DFT results

Task: estimate the r²SCAN+rVV10 result for CsRbTl2I8 (I-4).
Answer: electrons per atom (filled shells, Tl 6p) 1.5, electrons per atom (filled shells, I 5p) 5.3 and band centre from the valence band top (filled shells, I 5p) -1.07 eV

Task: estimate the r²SCAN+rVV10 result for HgZn2In2Cl6 (P-1).
Answer: electrons per atom (filled shells, Hg 5d) 10, band centre from the valence band top (filled shells, Hg 5d) -5.59 eV, electrons per atom (filled shells, Zn 3d) 10, band centre from the valence band top (filled shells, Zn 3d) -7.14 eV, electrons per atom (filled shells, In 5s) 1.8 and band centre from the valence band top (filled shells, In 5s) -3.06 eV

Q: What does r²SCAN give for ScCoPtAl (F-43m)?
A: The electrons per atom (filled shells, Al 3p) is 2.6 and the band centre from the Fermi level (filled shells, Al 3p) is -3.40 eV.

Q: What does r²SCAN give for Ta6Ga5 (P63/mmc)?
A: The electrons per atom (filled shells, Ta 5d) is 4.0, the band centre from the Fermi level (filled shells, Ta 5d) is -2.21 eV, the electrons per atom (filled shells, Ga 4s) is 1.1, the band centre from the Fermi level (filled shells, Ga 4s) is -6.90 eV, the electrons per atom (filled shells, Ga 4p) is 2.3 and the band centre from the Fermi level (filled shells, Ga 4p) is -3.07 eV.

Task: estimate the r²SCAN result for NiPd2Bi4 (C2/m).
Answer: electrons per atom (filled shells, Bi 6p) 3.2 and band centre from the Fermi level (filled shells, Bi 6p) -3.12 eV

Task: estimate the r²SCAN result for NbCrIr6 (P-6m2).
Answer: electrons per atom (filled shells, Nb 4d) 4.2, band centre from the Fermi level (filled shells, Nb 4d) -3.67 eV, electrons per atom (filled shells, Cr 3d) 5.0, band centre from the Fermi level (filled shells, Cr 3d) -2.51 eV, electrons per atom (filled shells, Ir 5d) 7.8 and band centre from the Fermi level (filled shells, Ir 5d) -3.77 eV

Task: estimate the r²SCAN result for Sc5Ni2In4 (Pbam).
Answer: electrons per atom (filled shells, Sc 3d) 1.9, band centre from the Fermi level (filled shells, Sc 3d) -1.78 eV, electrons per atom (filled shells, Ni 3d) 8.9, band centre from the Fermi level (filled shells, Ni 3d) -2.11 eV, electrons per atom (filled shells, In 5s) 1.2 and band centre from the Fermi level (filled shells, In 5s) -6.04 eV

Q: What does r²SCAN give for Sr2Mg15Al2 (R-3m)?
A: The electrons per atom (filled shells, Al 3p) is 3.3 and the band centre from the Fermi level (filled shells, Al 3p) is -2.35 eV.

Q: What does r²SCAN give for YMgIr2Ga2 (P-3m1)?
A: The electrons per atom (filled shells, Y 4d) is 2.0, the band centre from the Fermi level (filled shells, Y 4d) is -2.58 eV, the electrons per atom (filled shells, Ir 5d) is 8.2, the band centre from the Fermi level (filled shells, Ir 5d) is -2.77 eV, the electrons per atom (filled shells, Ga 4s) is 1.2 and the band centre from the Fermi level (filled shells, Ga 4s) is -7.31 eV.

Q: What does r²SCAN+rVV10 give for Ba6AsSe2I3 (C2/m)?
A: The electrons per atom (filled shells, Se 4p) is 5.4, the band centre from the Fermi level (filled shells, Se 4p) is -3.86 eV, the electrons per atom (filled shells, I 5p) is 5.7 and the band centre from the Fermi level (filled shells, I 5p) is -5.53 eV.

Q: What does r²SCAN give for LiSr3SbO6 (R-3c)?
A: The electrons per atom (filled shells, Sb 5s) is 0.7, the band centre from the valence band top (filled shells, Sb 5s) is -6.98 eV, the electrons per atom (filled shells, Sb 5p) is 1.1, the band centre from the valence band top (filled shells, Sb 5p) is -3.76 eV, the electrons per atom (filled shells, O 2p) is 5.2 and the band centre from the valence band top (filled shells, O 2p) is -1.52 eV.

Task: estimate the r²SCAN result for LaSi2 (C2/m).
Answer: electrons per atom (filled shells, La 5d) 2.3, band centre from the Fermi level (filled shells, La 5d) -2.40 eV, electrons per atom (filled shells, La 4f) 0.2, band centre from the Fermi level (filled shells, La 4f) -2.09 eV, electrons per atom (filled shells, Si 3p) 2.7 and band centre from the Fermi level (filled shells, Si 3p) -3.68 eV

Task: estimate the r²SCAN result for CdP2O6 (C2/c).
Answer: electrons per atom (filled shells, Cd 4d) 10, band centre from the valence band top (filled shells, Cd 4d) -5.40 eV, electrons per atom (filled shells, P 3p) 1.1, band centre from the valence band top (filled shells, P 3p) -5.64 eV, electrons per atom (filled shells, O 2p) 5.1 and band centre from the valence band top (filled shells, O 2p) -2.84 eV

Q: What does r²SCAN give for Sr2PdSn2O8 (C2/m)?
A: The electrons per atom (filled shells, Pd 4d) is 7.8, the band centre from the valence band top (filled shells, Pd 4d) is -3.22 eV, the electrons per atom (filled shells, Sn 5s) is 0.7, the band centre from the valence band top (filled shells, Sn 5s) is -5.99 eV, the electrons per atom (filled shells, Sn 5p) is 0.9 and the band centre from the valence band top (filled shells, Sn 5p) is -3.50 eV.

Task: estimate the r²SCAN+rVV10 result for CuSbSe3 (Cmc21).
Answer: electrons per atom (filled shells, Cu 3d) 9.6, band centre from the Fermi level (filled shells, Cu 3d) -2.60 eV, electrons per atom (filled shells, Sb 5s) 1.7, band centre from the Fermi level (filled shells, Sb 5s) -9.44 eV, electrons per atom (filled shells, Sb 5p) 2.5 and electrons per atom (filled shells, Se 4p) 4.5

Q: What does r²SCAN give for Zr8Te2S (C2/m)?
A: The electrons per atom (filled shells, Zr 4d) is 3.2, the band centre from the Fermi level (filled shells, Zr 4d) is -1.75 eV, the electrons per atom (filled shells, Te 5s) is 1.6, the band centre from the Fermi level (filled shells, Te 5s) is -13.18 eV, the electrons per atom (filled shells, Te 5p) is 4.2 and the band centre from the Fermi level (filled shells, Te 5p) is -5.13 eV.

Task: estimate the r²SCAN+rVV10 result for Rb3Pr3P4S16 (P-1).
Answer: electrons per atom (filled shells, Rb 4p) 6.0, band centre from the valence band top (filled shells, Rb 4p) -10.12 eV, electrons per atom (filled shells, Pr 5d) 1.8, electrons per atom (filled shells, P 3p) 2.8, electrons per atom (filled shells, S 3p) 4.6 and band centre from the valence band top (filled shells, S 3p) -2.18 eV

Q: What does r²SCAN give for Ba3ScHf2O9 (P-3m1)?
A: The electrons per atom (filled shells, Ba 5p) is 5.9, the band centre from the Fermi level (filled shells, Ba 5p) is -10.45 eV, the electrons per atom (filled shells, Sc 3d) is 1.2, the band centre from the Fermi level (filled shells, Sc 3d) is -2.14 eV, the electrons per atom (filled shells, Hf 5d) is 1.8 and the band centre from the Fermi level (filled shells, Hf 5d) is -2.63 eV.

Q: What does r²SCAN+U give for KAc2UO6 (Pnnm)?
A: The electrons per atom (filled shells, U 6d) is 1.6, the band centre from the valence band top (filled shells, U 6d) is -3.80 eV, the electrons per atom (filled shells, U 5f) is 2.5, the band centre from the valence band top (filled shells, U 5f) is -1.55 eV, the electrons per atom (filled shells, O 2p) is 4.7 and the band centre from the valence band top (filled shells, O 2p) is -2.81 eV.

Q: What does r²SCAN give for HfZrTiNi2Pd2As4 (Pm)?
A: The electrons per atom (filled shells, Ni 3d) is 8.9, the band centre from the Fermi level (filled shells, Ni 3d) is -2.15 eV, the electrons per atom (filled shells, Pd 4d) is 9.2, the band centre from the Fermi level (filled shells, Pd 4d) is -3.79 eV, the electrons per atom (filled shells, As 4s) is 1.6 and the band centre from the Fermi level (filled shells, As 4s) is -12.18 eV.

Task: estimate the r²SCAN result for Y2IrPt3Ga4 (P-4m2).
Answer: electrons per atom (filled shells, Y 4d) 1.9, band centre from the Fermi level (filled shells, Y 4d) -2.82 eV, electrons per atom (filled shells, Ir 5d) 8.1, band centre from the Fermi level (filled shells, Ir 5d) -2.74 eV, electrons per atom (filled shells, Pt 5d) 8.9 and band centre from the Fermi level (filled shells, Pt 5d) -3.84 eV

Q: What does r²SCAN give for TiRhAs (P-62m)?
A: The electrons per atom (filled shells, As 4p) is 3.7 and the band centre from the Fermi level (filled shells, As 4p) is -4.92 eV.

Task: estimate the r²SCAN+U result for GdV2O4 (C2).
Answer: electrons per atom (filled shells, O 2p) 5.0 and band centre from the valence band top (filled shells, O 2p) -4.57 eV

Task: estimate the r²SCAN+rVV10 result for Ba2CuAu3Sb4 (P-4m2).
Answer: electrons per atom (filled shells, Ba 5p) 6.0, band centre from the Fermi level (filled shells, Ba 5p) -13.84 eV, electrons per atom (filled shells, Cu 3d) 9.8, band centre from the Fermi level (filled shells, Cu 3d) -2.75 eV, electrons per atom (filled shells, Au 5d) 9.7 and band centre from the Fermi level (filled shells, Au 5d) -5.04 eV